tetragonal hafnium(II) hydride
functional: linear response in PBEsol
EPC constant λ: 0.20

LiRhIn2 [Fm-3m]
functional: linear response in PBEsol
EPC constant λ: 0.35

AgCdAl8 [R3m]
functional: linear response in r²SCAN
EPC constant λ: 0.36

Nb6AlTe [F4132]
functional: linear response in r²SCAN
EPC constant λ: 0.99